Computed values

According to SCAN+rVV10, Ca2AlGaO5 [Cm] has a CBM effective mass of 0.41 m₀. At the HSE06 level, ordered Ga$_{0.6}$Al$_{0.4}$As$_{0.4}$Sb$_{0.6}$ [R3m] shows a lowest optical-branch frequency at the BZ center (negative for an imaginary mode) of 38.09 cm^-1. According to HSEsol, VCu$_2$ [Cmcm] (lattice fixed to that of VAu$_2$) has a magnetization M of 0.0 μB per atom. According to PBEsol, ordered Mg$_{0.8}$Zn$_{0.2}$Se [R3m] has a Debye temperature from elastic constants of 243.4 K. At the PBEsol+D3 level, Ga$_2$AlP$_2$Sb [I$\bar{4}$m2] shows a calculated lowest direct band-gap energy E$_{dir}$ of 0.506 eV. According to PBEsol, ZnGeO3 [R32] has a heat of formation of -1.6 eV atom⁻¹. At the SG4 level, Ca$_3$AlN$_3$ [P4/mmm] (uniaxial [001] strain of +2%) shows a lowest optical-branch frequency at the BZ center (negative for an imaginary mode) of 115.8 cm^-1. According to r2SCAN, Ag3TiF7 [R3m] (-2% uniaxial strain along [11-20]) (remark: without LO-TO splitting) has a highest phonon wavenumber at q = 0 (without LO–TO splitting) of 549 cm^-1. At the BEEF-vdW level, Ti4MoRu3 [P4/mmm] shows an average volume per atom of 15 Å^3/atom. According to PBEsol, Mg$_4$IrCuSn$_2$ [P$\bar{6}$m2] has an average volume per atom of 19 Å^3/atom. At the PBEsol level, ZnFe$_7$N$_2$ [I4/mmm] shows a transverse sound velocity v$_t$ of the polycrystalline aggregate of 3.009 km/s and a Debye temperature from elastic constants of 458.2 K. At the PET-OMat-S+D3(BJ) (machine-learned potential) level, CsBaP [P4/nmm] shows an arithmetic mean of the Voigt and Reuss shear moduli of 5.29 GPa, a VRH-averaged elastic modulus E of 14.29 GPa, an elastic stiffness coefficient c$_{11}$ of 26.39 GPa, an elastic stiffness coefficient c$_{12}$ of 7.56 GPa, an elastic stiffness coefficient c$_{13}$ of 11.22 GPa and an elastic stiffness coefficient c$_{33}$ of 32.98 GPa. According to r2SCAN, MgCdSi2As4 [I-4] (remark: without LO-TO splitting) has a highest phonon wavenumber at q = 0 (without LO–TO splitting) of 390 cm^-1. At the r2SCAN level, K$_2$LiYI$_6$ [R3] (remark: without LO-TO splitting) shows a highest phonon wavenumber at q = 0 (without LO–TO splitting) of 179 cm^-1. At the PBEsol level, AuCd$_2$Ga [R3m] shows a lowest optical-branch frequency at the BZ center (negative for an imaginary mode) of 67.89 cm^-1. According to HISS, stannite Cu$_2$HgSnSe$_4$ (uniaxially strained by +1.5% along [110], zero transverse strain) has a calculated lowest direct band-gap energy E$_{dir}$ of 0.778 eV, an energy difference ΔE with respect to the unstrained lattice of 1.852 meV/atom and a stress along the uniaxial loading direction (positive for tension) of 1.569 GPa. Measurements on unstrained Cu2HgSnSe4 (tetragonal, I-42m) find a band gap of 0.17 eV. At the r2SCAN level, Nb$_2$RuNi [P4/mmm] shows an average volume per atom of 15 Å^3/atom. At the BEEF-vdW level, CsCl$_2$ [C2/m] shows an average volume per atom of 42 Å^3/atom. At the PET-OMat-S (machine-learned potential) level, Ca$_2$MgNBi [P4/mmm] (lattice fixed to that of Ca$_2$MgNSb) (remark: without LO-TO splitting) shows a highest phonon wavenumber at q = 0 (without LO–TO splitting) of 442 cm^-1. According to LDA, In5P4Sb [Imm2] has a heat of formation of -0.2 eV atom⁻¹. According to DD-r²SCANH, In3GaP3As [Amm2] (+1% biaxial strain in the (001) plane) has a calculated E$_{gap}$ of 1.2 eV. According to HSE06, HfGeO4 [Pmn21] has a calculated E$_{gap}$ of 4.0 eV. According to CHGNet 0.3.0 (machine-learned potential), CrTiSi$_3$C$_5$ [P3m1] (under biaxial strain of +1% in the (0001) plane) has a lowest optical-branch frequency at the BZ center (negative for an imaginary mode) of 30.08 cm^-1. According to HSE06, magnesium aluminium oxide spinel [Fd$\bar{3}$m] (uniaxial [111] strain of -1.2%) has a calculated lowest direct band-gap energy E$_{dir}$ of 7.190 eV.